[DFT (PBEsol)] Al2S5SeZn3 (space group R3, no. 146), under biaxial strain of +3% in the (0001) plane: threshold energy for strong absorption (10 per micrometer) = 3.336 eV, reflectance (589 nm) = 21.50 %, index of refraction at 589 nm = 2.729, imaginary part of the refractive index at 589 nm = 0.013, index of refraction at 193 nm = 2.435, imaginary part of the refractive index at 193 nm = 1.933
[Hartree-Fock] W3MoO12 (space group I4mm): threshold energy for strong absorption (10 per micrometer) = 10.11 eV, reflectance (589 nm) = 8.325 %, index of refraction at 589 nm = 1.811, index of refraction at 193 nm = 1.946, imaginary part of the refractive index at 193 nm = 0.000